First-principles data

HSE06 (relaxed in HSE06) gives an H-occupied O vacancy in amorphous Ga-Zn oxide with Ga:Zn = 1:2 (remark: a learned potential made the glass; not checked against measurements; leaves out levels buried in the valence band; some of its traps are shallow in r2SCAN, and may ionise in a larger cell) a standard deviation over sites of the filled Kohn-Sham defect level (charge -1) of 0.38 eV.
transition-state theory on r2SCAN+rVV10 predicts that tetrakis(dimethylamido)hafnium adsorbed on bare amorphous HfO2 (1.19 nm² cell, gas at 10 Pa) (remark: one patch of a glass that a learned potential made; the adsorbed molecule has a nearly broken bond) has a log10 of the equilibrium fractional coverage by the intact molecule, ignoring reactions (250 °C) of 0.0.
PBE0-D3(BJ)//ωB97X-D3(BJ) gives the gas-phase dissociative ionization e⁻ + GeCl2(NEtMe) → GeCl(NEtMe)⁺ + Cl + 2 e⁻ (remark: not checked against measurements) a thermochemical threshold energy at 0 K of 10.26 eV.
RPBE on r2SCAN geometries gives Nb on Au's site at the intrinsic stacking fault on (111) in Au (space group Fm-3m) (remark: not checked against measurements) a segregation energy (on the site nearest the fault plane, negative if bound) of 0.079 eV and a segregation energy (on the lowest site near the fault, negative if bound) of 0.012 eV.
transition-state theory on rev-vdW-DF2//r2SCAN+rVV10 gives the reaction [C4H9S]* + GaCl3 → Cl* + [C4H9S]GaCl2* at a full inhibitor layer of butanethiol (bound by BuSH → C4H9S* + ½ H2; 5.9 per nm²), less one molecule per cell, on clean (110) surface of molybdenum (1.54 nm² surface unit cell, gas-phase pressure of 10 Pa) (remark: not checked against measurements; from a constrained structure, not a true saddle; other bonds change too; the top may be a constrained point on the way into the layer; with estimated vibrations) a log10 of the net rate per site in s⁻¹, ignoring competing reactions (150 °C) of -3.9, a log10 of the net rate per site in s⁻¹, ignoring competing reactions (250 °C) of -3.2 and a log10 of the net rate per site in s⁻¹, ignoring competing reactions (350 °C) of -2.7.
ωB97M-V/C-PCM//B3LYP-D4 predicts that F⁻-assisted hydrolysis of the Si–O bond in Si(OSiH3)2F-OSiH3 (SiO2 cluster model) in aqueous solution (1 M etchant, 3 more waters treated explicitly, associative channel) (remark: this method missed its lab check; the change with temperature is unreliable) has a log10 of the Eyring rate per bond in s⁻¹ (80 °C, 1 mol/L of etchant) of 4.0.
PBE0-D3(BJ) gives the gas-phase reaction LaCp2(NiPr2) → LaCp2 + NiPr2 (remark: not checked against measurements) a bond dissociation enthalpy at 298 K of 333.8 kJ/mol and a reaction entropy at 298 K and 1 bar of 190 J/(mol K).
r2SCAN-D4//ωB97X-D3(BJ) predicts that the gas-phase dissociative electron attachment e⁻ + TiCl2(NEt2) → TiCl(NEt2)⁻ (rearranged) + Cl (remark: not checked against measurements) has a thermochemical threshold energy at 0 K of 4.39 eV.
ωB97M-V//ωB97X-D3(BJ) gives gaseous Si(OMe)3(OEt) (name: ethoxytrimethoxysilane) (remark: not checked against measurements) a vertical ionization energy of 10.29 eV and an adiabatic ionization energy of 9.46 eV.
ωB97M-V/SMD//B3LYP-D4 predicts that the aqueous cleavage of the Si-N bond of Si(OH)3-N(SiH3)2 (a cluster model of silicon nitride) by H2PO4⁻ (3 further explicit waters, etchant at 1 mol/L, associative path) (remark: this method missed its lab check; the change with temperature is unreliable; ωB97M-V's Si-N barriers are far below those from measured etch rates) has a Gibbs energy barrier at 80 °C (largest rise from the reactants or any minimum reached first) of 79.2 kJ/mol, a log10 of the Eyring rate per bond in s⁻¹ (80 °C, 1 mol/L of etchant) of 1.2, a Gibbs energy barrier at 160 °C (largest rise from the reactants or any minimum reached first) of 96.5 kJ/mol and a log10 of the Eyring rate per bond in s⁻¹ (160 °C, 1 mol/L of etchant) of 1.3.
r2SCAN+rVV10 predicts that the reaction Hf(NMe2)3* → Hf(NMe2)2* + NMe2* (further dissociation; following Hf(NMe2)4 → Hf(NMe2)3* + NMe2*; the grafted Hf is bonded to one N of the surface) on bare (0001) surface of β-Si3N4 (lateral cell area of 1.50 nm²) (remark: not checked against measurements; other bonds change too; the initial surface has a lower form) has a reaction energy of 0.92 eV.
ωB97M-V/C-PCM//B3LYP-D4 predicts that the breaking of the Ge-O bond in a cluster model of SiGe oxide, Ge(OH)2F-OSiH3, on reaction with H3PO4 in the aqueous phase (1 M etchant, 3 more waters treated explicitly, associative channel) (remark: this method missed its lab check) has a Gibbs energy of the product complex relative to the separated reactants (25 °C) of 24.3 kJ/mol.
r2SCAN+rVV10 gives a parallel bilayer of BN sliding from Ab Bc to Ab Ca stacking (under a vertical pressure of 0.5 GPa, sites lettered from the bottom, anions in capitals) (remark: not checked against measurements) an energy of a shear domain wall (Frenkel-Kontorova model) of 0.805 eV/nm, an energy of a tensile domain wall (Frenkel-Kontorova model) of 1.282 eV/nm and a width of a tensile domain wall (Frenkel-Kontorova model) of 10.17 nm.
HSE06 hybrid DFT gives Ag on the Si site in 4H-CSi (most favourable atomic arrangement for each defect charge) (remark: the spin is unsure; not checked against measurements) a lowest principal value of the elastic dipole (positive if it expands the crystal) (charge -1, Fermi level at the valence band top) of 8.9 eV, a middle principal value of the elastic dipole (positive if it expands the crystal) (charge -1, Fermi level at the valence band top) of 8.9 eV and a highest principal value of the elastic dipole (positive if it expands the crystal) (charge -1, Fermi level at the valence band top) of 22.0 eV.
r2SCAN+rVV10 gives S on the Se site in monoclinic As2Se3 (Wyckoff position 4e, coordinated by 2 As at 2.41 Å on average) a Bader charge of the S atom (defect charge 0) of -0.57 e.
r2SCAN+rVV10 predicts that the reaction La(acac)2* + F* + Hacac(g) → La(acac)3* + HF(g) at a top La atom (originally bonded to 9 F) on (0001)-oriented LaF3 surface (A = 1.33 nm² per surface cell) (remark: not checked against measurements; a state may be metastable) has a reaction energy of the ligand's uptake of 0.50 eV.